formula, symmetry, functional, imaginary part of the interband dielectric function at 0.5 eV, imaginary part of the interband dielectric function at 0.75 eV, imaginary part of the interband dielectric function at 1 eV, imaginary part of the interband dielectric function at 1.25 eV, imaginary part of the interband dielectric function at 1.5 eV, imaginary part of the interband dielectric function at 2 eV
ordered Ta1.5Nb0.5Co, Fmm2, r²SCAN, 98, 65, 50, 44, 43, 28